DFT results

crystal & system & method & remark & integrated IR intensity of a single line as high as the loss peak, per cell [km/mol] \\
\hline
α-cristobalite SiO2(101) with 4.9 single silanols per nm² & loss peak (mostly the O-H stretch of weakly hydrogen-bonded OH bonded to Si) in the infrared difference spectrum (after less before, reacting groups only, field normal to the surface, 20 cm-1 line width) of the step O-H* + InMe3 → O-InMe2* + CH4, 1.6 nm² cell & r2SCAN+rVV10 & not checked against measurements; the product may have lower forms & 18 \\